rhombohedral Nb7Rh in R-3m
functional: r2SCAN
colour CIELAB (L*): 84
colour CIELAB (a*): 0.00
colour CIELAB (b*): 5
colour CIELAB (C*): 5